Calculated properties

Calculations on Ta2WVC4 [Amm2] with PET-OMat-S (machine-learned potential) yield a formation energy of -0.21 eV/atom.
Calculations on monoclinic Pt2P3N [P2_1, no. 4] with rSCAN (remark: doubtful) yield a hole mass (harmonic mean over directions) of 0.247 m_e.